First-principles data

## the reaction Mo((CH3)3CN)2Cl2* + Si(CH3)3* → Mo((CH3)3CN)2Cl* + SiCl(CH3)3* on Mo(110)
rev-vdW-DF2 results
remark: this method puts whole depositions too far uphill
energy of reaction with all species adsorbed separately: 1.47 eV

## elementary step CH3CHC(O)CHCCHCHC* + * → CH3CHC(O)CHC* + CHCHC* on Ru(0001)
rev-vdW-DF2 results
remark: not checked against measurements
energy of reaction with all species adsorbed separately: 0.23 eV

## S substituting for Ti at the coincidence interface of C54 TiSi2(001) with Ta-terminated WC-type TaN(0001), one solute atom per 1.38 nm², matched at 7:19 surface cells, rotated by 4.2°, TaN strained by -1.2% and -1.8%, with a the shortest axis and c the longest
RPBE results
remark: the same calculation in r2SCAN missed its lab check; an idealized interface, with no sites tried inside the TaN; the conductor would break within itself first
ΔW_sep per solute atom (Rice-Wang), solute on the TiSi2 fracture surface, negative for embrittlement: -2.28 eV

## gaseous TaF4(NHMe), name: tetrafluoro(methylamido)tantalum
binary-encounter-Bethe (BEB) theory on Hartree-Fock orbitals with an ωB97M-V threshold results
remark: not checked against measurements; Hartree-Fock's electronic state may differ from DFT's
total electron impact ionisation cross-section at 12 eV: 0.166 Å²
total electron impact ionisation cross-section at 15 eV: 0.489 Å²
total electron impact ionisation cross-section at 20 eV: 1.75 Å²
total electron impact ionisation cross-section at 30 eV: 5.38 Å²
total electron impact ionisation cross-section at 50 eV: 9.20 Å²
total electron impact ionisation cross-section at 70 eV: 10.8 Å²

## Ca2MgPd2 (space group Immm), averaged over orientations, single crystal with fully diffuse surfaces
r2SCAN with spin–orbit coupling + a Boltzmann size-effect model results
remark: not checked against measurements; its bulk resistivity comes from a calculation that missed its lab check
295 K resistivity of a square nanowire, 5 nm × 5 nm cross-section: 36.9 μΩ-cm
295 K resistivity of a square nanowire, 10 nm × 10 nm cross-section: 22.2 μΩ-cm
295 K resistivity of a square nanowire, 20 nm × 20 nm cross-section: 14.7 μΩ-cm
295 K resistivity of a square nanowire, 50 nm × 50 nm cross-section: 10.1 μΩ-cm

## gas-phase dissociative ionization e⁻ + Ir(C5Me5)(CO)2 → Ir(C5Me5)(CO) + CO⁺ + 2 e⁻
B2GP-PLYP-D3(BJ)//ωB97X-D3(BJ) results
remark: not checked against measurements; a ground state's spin is unsure
thermochemical onset at 0 K: 17.18 eV

## amorphous InGaZnO4 (cooled at 270 K/ps), Zn atom (bonded to 4 O; 3.85 Å from the defect) at interstitial H (charge -1; as H on metal; nearest metals Ga at 1.6 Å, Ga at 2.0 Å, In at 2.6 Å, Zn at 3.5 Å and Zn at 3.5 Å)
LAK on r2SCAN geometries results
remark: such values missed their lab check; a learned potential made the glass; usually not the lowest form at this charge
C_Q(⁶⁷Zn): 19.1 MHz

## a free-standing (110) film of 6 cation layers cut from tetragonal (P42/nmc) HfO2, indexed on a 3.6 × 3.6 × 5.2 Å cell, with 1 × (O replaced by NH) on each face per 26 Å² cell
r2SCAN+rVV10 results
remark: not checked against measurements; the film left that phase as it relaxed, and what it became depends on the search
bulk-referenced out-of-plane strain between cation planes 1 and 2 (labeled from the surface, two-face average): 2.8 %
bulk-referenced out-of-plane strain between cation planes 2 and 3 (labeled from the surface, two-face average): 3.5 %
bulk-referenced out-of-plane strain between cation planes 3 and 4 (labeled from the surface, two-face average): 3.3 %

## pristine (0001) facet of α-phase Al2O3, C atom (bonded to 3 H and Ga; C-Ga 1.99 Å) of intact adsorbed GaMe3, coverage 0.73 per nm²
PBEsol ΔSCF on r2SCAN+rVV10 geometries results
remark: not checked against measurements; at best metastable, as a reacted form is lower
ΔBE(C 1s) vs. C bonded to 3 H and Ga in GaMe3(g): -0.01 eV

## a-Ga-Zn-O (Ga:Zn = 5:1) containing an H_i defect, charge +1, as a hydroxyl whose O is bonded to Ga at 1.87 Å, Ga at 1.91 Å, with the next O 1.6 Å from H
r2SCAN results
remark: a learned potential made the glass; this method's wavenumbers just missed their lab check
harmonic ν(O-H): 2863 cm^-1
d(O–H): 1.009 Å
Bader atomic charge of H: 0.64 e

## the aqueous cleavage of the Si-N bond of Si(OH)3-NHSi(CH3)3 (a cluster model of SiCN) by water, 3 further explicit waters, in pure water, associative path
LC-ωPBE-D3(BJ)/SMD//B3LYP-D4 results
remark: this method missed its lab check; ωB97M-V's Si-N barriers are far below those from measured etch rates
activation free energy at 25 °C (largest rise from the reactants or any earlier minimum): 81.5 kJ mol⁻¹
log10 of the Eyring rate constant per bond (s⁻¹) in pure water at 25 °C: -1.5

## aqueous oxidation of the Si-Si bond of SiH3-SiH3 (a cluster model of silicon) by peracetic acid, 3 further explicit waters, etchant at 1 mol/L, one-step oxidation
ωB97M-V/SMD//B3LYP-D4 results
remark: this method missed its lab check
activation free energy at 25 °C (largest rise from the reactants or any earlier minimum): 117.0 kJ mol⁻¹
common logarithm of the transition-state theory (TST) rate per bond per second in 1 molar etchant at 25 °C: -7.7
dilute-limit log k at 25 °C (k = second-order Eyring rate constant per bond in M⁻¹ s⁻¹): -7.7

## C dangling bond (backed by three Si) with added F near the interface of nitrided SiO2 on the polar faces of 4H-SiC, 1.0 Å into the 4H-SiC from interface 2, the C face, (000-1), of 4H-SiC against nitrided SiO2
r2SCAN results
remark: one site in one model; the site was built around H, so may be tight; a lower structure may be missing; not checked against measurements
binding energy (positive if bound) relative to interstitial F 7.3 Å into the 4H-SiC (Fermi level at the VBM of 4H-SiC): 3.69 eV
binding energy (positive if bound) relative to interstitial F 7.3 Å into the 4H-SiC (Fermi level at mid-gap of 4H-SiC): 3.64 eV
binding energy (positive if bound) relative to interstitial F 7.3 Å into the 4H-SiC (Fermi level at the CBM of 4H-SiC): 1.06 eV

## CH4 adsorbed on bare Si(100), with buckled dimers (p(2×2)), coverage 0.85 per nm², intact
rev-vdW-DF2//r2SCAN+rVV10 results
remark: the same calculation in r2SCAN+rVV10 missed its lab check
E_slab+ads − E_slab − E_ads,free: -0.18 eV

## slab model of the antipolar orthorhombic Pbca Hf0.5Zr0.5O2 (100) surface (free-standing, 7 cation layers), indexed on a 10.0 × 5.2 × 5.1 Å cell, Hf and Zr in alternate planes, bare
HSE06 on r2SCAN+rVV10 geometries results
remark: this method missed its lab check; the k-mesh can miss a band edge
ionisation energy from the bulk band edge (face with the higher vacuum level): 8.66 eV
depth of the bulk valence band maximum below the lower of the two surface vacuum levels: 8.53 eV

## bond-breaking step that turns adsorbed CH4 into adsorbed CH3 plus hydrogen adatom on Co/Si-terminated CoSi(100)
optB88-vdW//rev-vdW-DF2 results
remark: not checked against measurements
energy of reaction with all species adsorbed separately: 0.22 eV

## Ir(111) slab with a p(2×2) array of O adatoms in threefold fcc positions (¼ monolayer), C atom (in CH3; bonded to 3 H, and to O of the surface) of reacted AlHMe2 (split into CH3Al (on Ir and O), H (on Ir) and CH3 (on O)), coverage 0.98 per nm²
RPBE ΔSCF on r2SCAN+rVV10 geometries results
remark: its lab check passed, but had no case like this; other products may be lower
E_B(C 1s) (E_F = 0, calibrated to one experimental line): 285.57 eV

## amorphous SiO2 with 4.1 OH groups/nm², C atom (in a molecule with no bond to the surface; bonded to 2 C and F; one of 2 alike) of intact adsorbed hexafluorobutadiene, coverage 0.69 per nm²
r2SCAN ΔSCF on r2SCAN+rVV10 geometries results
remark: its lab check passed, but had no case like this; one small patch, and a learned potential made the glass; the surface is metastable, as it has a lower form
binding energy E_b of the carbon 1s level with respect to the vacuum level of the surface without adsorbates (calibrated to one measured line): 293.40 eV

## bare Cu(111), reaction IiPr → C9H15N2* + H* (by C-H scission; IiPr = 1,3-diisopropylimidazol-2-ylidene), 1.48 nm² cell, gas at 10 Pa
transition-state theory on rev-vdW-DF2//r2SCAN+rVV10 results
remark: this method missed its lab check on sticking probabilities; assumes that the H is carried off
lg(r_net / s⁻¹) per site, competing pathways excluded, T = 150 °C: -2.9
lg(r_net / s⁻¹) per site, competing pathways excluded, T = 250 °C: 0.1
lg(r_net / s⁻¹) per site, competing pathways excluded, T = 350 °C: 2.1
lg(r_net / s⁻¹) per site, competing pathways excluded, T = 450 °C: 2.9

## an O vacancy in amorphous In-Ga-Zn oxide (In:Ga:Zn = 2:1:3), 162-atom sample no. 7, Fermi level at the conduction band minimum, against ½O2
DD-PBE0 results
remark: a learned potential made the glass; not checked against measurements
sum of the lowest formation energy and the long-range migration barrier, charge +2: 4.36 eV

## dissociation of gas-phase CF3CHO⁺ into CF2CHO⁺ and F, parent molecule: trifluoroacetaldehyde
ωB97M-V//ωB97X-D3(BJ) results
remark: not checked against measurements
dissociation energy D_0: 2.95 eV

## gaseous GaH2(NHMe), name: dihydrido(methylamido)gallium
B2GP-PLYP-D3(BJ)//ωB97X-D3(BJ) results
vertical ionization potential: 8.90 eV

## gas-phase reaction BiH2Et → BiH + C2H6
CCSD(T)//PBE0-D3(BJ) results
remark: not checked against measurements; spin-orbit coupling is treated only roughly
reaction enthalpy ΔH_r at T = 298 K: -23.9 kJ mol⁻¹

## one Ar atom on free-standing monolayer h-BN with a four-atom hole (one N and its three neighbours) whose 6 rim atoms are replaced by O, at the transition state for passing through
r2SCAN+rVV10 results
energy penalty for distortion of the host sheet: 0.30 eV
total magnetic moment: 0.00 μ_B